1. H interstitial near the nitrided SiO<sub>2</sub>/4H-SiC interface on the polar (0001) and (000-1) faces, 4.9 Å into the 4H-SiC from interface 1, the Si face, (0001), of 4H-SiC against nitrided SiO2, bonded to 1 C + 1 Si at charge +1, bonded to 4 Si at charge -1: hybrid DFT (HSE06) (remark: one site in one model; its depth differs with its charge; this method missed its lab check) ε(+1/-1) − E<sub>VBM</sub>, 4H-SiC 1.78 eV, depth of the +1/-1 charge transition level below the conduction band edge of 4H-SiC 1.35 eV, defect level (+1/-1) above E<sub>V</sub> of a-SiO<sub>2</sub> 4.28 eV, depth of the (+1/-1) defect level below the conduction band edge of amorphous SiO<sub>2</sub> 3.19 eV